{"compound": "TiGe", "space_group": "Pnma", "system": "(211) surface", "method": "DFT (r2SCAN)", "specific surface energy [J m-2]": 1.4}
{"compound": "Dy₃NiGaSe₇", "space_group": "P6₃, hexagonal", "system": "double counting: following, bands: r2scan, kelvin: 600", "method": "r2SCAN+DMFT at 600 K with no U on the anions, paramagnetic", "remark": "4f levels left out; 4f moments left out", "DMFT bandgap Eg in the PM phase [eV]": 1.94, "DMFT long-time local moment along one axis in the paramagnetic state, maximum over sites [μ_B]": 1.75, "highest DMFT-calculated instantaneous local moment along the quantization axis [μ_B]": 1.83}
{"compound": "zinc-blende ZnS", "method": "AFQMC on cohesion (against r2SCAN)", "AFQMC correction to the cohesive energy [eV atom⁻¹]": 0.02}
{"compound": "BaSr₂AlO₄F", "space_group": "I4/mcm, tetragonal", "method": "hybrid DFT (HSE06)", "computed direct band gap [eV]": 6.21}
{"compound": "Y₃Ni₂Si₂", "space_group": "Pbcm, orthorhombic", "system": "(210) facet", "method": "DFT (r2SCAN)", "vacuum work function [eV]": 3.4}
{"compound": "HfZr₅N₆", "space_group": "P6₃/mcm, hexagonal", "system": "(112̄2) facet", "method": "DFT (PBEsol)", "specific surface energy [J m-2]": 2.3}
{"compound": "Si₂BP", "space_group": "R3m, rhombohedral", "method": "DFT (r2SCAN)", "crystal density [g/cm3]": 2.58, "energy above the convex hull of competing phases [meV atom⁻¹]": 280, "cohesive energy [eV atom⁻¹]": 4.69}
{"compound": "Sr₂ZnP₂", "space_group": "I4/mmm, tetragonal", "method": "AFQMC on cohesion (against r2SCAN)", "AFQMC correction to the cohesive energy [eV atom⁻¹]": -0.09}
{"compound": "Cu₂TcI₆", "space_group": "P2₁/c, monoclinic", "method": "DFT (r2SCAN)", "computed band-gap energy [eV]": 0.4}
{"compound": "AgMnAs₂O₇", "space_group": "C2, monoclinic", "method": "r2SCAN+U", "computed band-gap energy [eV]": 0.3}
{"compound": "HfCuSi2", "space_group": "P4/nmm", "method": "DFT (r2SCAN)", "crystal density [g/cm3]": 8.23, "energy above the convex hull of competing phases [meV atom⁻¹]": 9, "cohesive energy [eV atom⁻¹]": 5.39, "DOS at EF [per eV per atom]": 0.34}
{"compound": "Mn₂V₃O₈", "space_group": "P6₃, hexagonal", "method": "r2SCAN+U", "volume [Å³/atom]": 11}